- Ac₂MgHfTe₆ in P2₁/c, (010) surface plane: the study of adsorption in HSE06 (starting from r2SCAN+rVV10's structures) adsorption energy of CO by HSE06 -0.25 eV